DFT results

formula, symmetry, theory, bulk modulus K [GPa]
Nb3Ti2Mo, Amm2, PBEsol, 166
MgZnHg2SeTe3, Pmm2, MACE-MPA-0 (machine-learned potential), 38
B6AsP3Sb2, P1, PBEsol, 140
Hf2LiGa, Fm-3m, PET-MAD-S 1.6 (machine-learned potential), 87
Mg2Be4S3Se3, P3m1, PBEsol, 71
Y3Zn2In, P4/mmm, HSE06, 61
NbMo7, Im-3m, PBEsol, 268
PtS2O8, C2/m, rVV10, 22
Na2YAgI2Br4, P1, HSE06, 15
ZrAlSe, P4/nmm, PET-OMat-S (machine-learned potential), 94
Ru2CuAl, P4/mmm, PBEsol, 234
AlMo5, Cmmm, HSE06, 245
Ti4CuGa, I422, PBEsol, 130
ScAsSe, I4/mmm, SOGGA11, 96
Ti3NbC4, R-3m, SevenNet-0 (machine-learned potential), 269
ZrNbMoIr, F-43m, HSE06, 230